Computed values

crystal & space group & functional & average Bader charge of Ho [e] & average Bader charge of Au [e] & average Bader charge of In [e] \\
\hline
HoAu2In & Fm-3m & r2SCAN meta-GGA & 1.70 & -1.07 & 0.44 \\